First-principles data

DFT-r2SCAN gives GaLiO$_{6}$Pb$_{2}$ (space group No. 162) a lattice parameter a of 5.387 Å, a lattice parameter c of 4.701 Å, a D$_{calc}$ of 8.252 g/cm^3 and an average nearest-neighbor distance ⟨d$_{NN}$⟩ of 2.054 Å.